Pd2AuBi (space group Fm-3m) by PBE → bulk modulus 115 GPa
CrPCl, 2D sheet, uniaxial strain of +1% in the sheet plane, transverse to the shortest primitive vector by HSEsol (remark: doubtful) → conduction band minimum below the vacuum level 5.3 eV
ZrCu$_{2}$Au (space group #225) by PBEsol → volume 15 Å³ per atom
ZrTi2N3 (space group C2/m), C2/m order by r2SCAN → density 6.078 g/cm3, average distance from each atom to its closest neighbor 2.144 angstrom, a-axis length 5.355 angstrom, unit-cell parameter b 9.281 angstrom, cell parameter along the c axis 5.341 angstrom, β (conventional cell) 109.5 degrees